Simulation summary

LDA on r2SCAN+rVV10 geometries predicts that a free-standing (100) slab of antipolar orthorhombic (Pbca) ZrO₂ with 6 cation layers (indexed on a 10.1 × 5.3 × 5.1 Å cell, with 4 H2O taken up on each face per 27 Å² cell) (remark: the same calculation in r2SCAN+rVV10 missed its lab check) has a γ_surf (mean of both faces, relative to the crystal and free H2O at 0 K) of -1.76 J/m2 and a ΔE_ads per H₂O vs. the bare slab (exothermic if negative) of -1.551 eV. LDA on r2SCAN+rVV10 geometries predicts that a free-standing HfO₂ slab (parent phase: monoclinic P21/c, orientation: (110), cation layers: 8) (1×2 cell, bare) (remark: not checked against measurements) has a γ_surf (mean of both faces) of 1.72 J/m2, a ΔE_tot w.r.t. the bulk P21/c phase of 507.6 meV per cation and an abs. face-to-face vacuum-level offset of 0.00 eV. LDA on r2SCAN+rVV10 geometries gives an unsupported 6-cation-layer (001) slab cleaved from ferroelectric o-Hf₀.₅Zr₀.₅O₂ (Pca21) (polar axis c, Hf and Zr in alternate planes, with 1 × (Cl⁻ added on the positive face and H⁺ added on the negative face) per 26 Å² cell) (remark: not checked against measurements) a γ_surf (mean of both faces, relative to the crystal and free HCl at 0 K) of 1.22 J/m2, a relative energy (references: bulk monoclinic P21/c and free HCl, 0 K) of 379.6 meV per cation and an energy of the uncleaved crystal above the bulk monoclinic phase (space group P21/c) of 43.9 meV per cation.